Simulation summary

1. Ba2Rh2Zn (R-3m): TASK theoretical band gap 0.0 eV
2. orthorhombic perovskite lanthanum yttrium oxide, biaxially strained by +2.4% in the (001) plane: r2SCAN (remark: without LO-TO splitting) top zone-centre optical mode 592 cm-1